Computed values

Formula	Space group	System	Method	Remark	Heat of formation [eV per atom]	expt.
InSbTe3	R3m, rhombohedral	2D form, 1 layer	optB88-vdW	doubtful: it includes the strain energy of another functional's geometry	-0.10	-
ThGeTe	I4/mmm, tetragonal	-	TPSS	doubtful: it includes the strain energy of another functional's geometry	-1.08	-
BiInSe3	R3m	-	revPBE+D3(BJ)	doubtful: it includes the strain energy of another functional's geometry	-0.51	-
TiVNb2O8	C222, orthorhombic	-	PBEsol	-	-2.74	-
InScO3	R32, rhombohedral	-	PW91	-	-2.68	-
Re3Co	P63/mmc, hexagonal	-	LDA	-	-0.10	-
HfSiO4	P21, monoclinic	-	r2SCAN	-	-3.19	HfSiO4 (hafnon (zircon structure), I41/amd): formation enthalpy = -2050.6 kJ/mol (298 K, drop solution calorimetry)
alpha-GeSe	Pnma, orthorhombic	-	PET-MAD-S 1.6 (machine-learned potential)	doubtful: it includes the strain energy of another functional's geometry	-0.18	formation enthalpy = -50.3 kJ/mol (298.15 K, fluorine combustion calorimetry)